First-principles data

Crystal & Symmetry & Method & Energy of formation [eV/atom] \\
\hline
Al5BSb6 & P3m1 & LAK & -0.03 \\
Zn5S3Se2 & R3m & PBEsol & -0.74 \\